compound & space group & system & functional & shear modulus G at small strain [GPa] \\
\hline
SiC & P6$_3$mc & wurtzite phase, under pure shear stress on the (0001) plane in the [1-100] direction & r2SCAN & 166 \\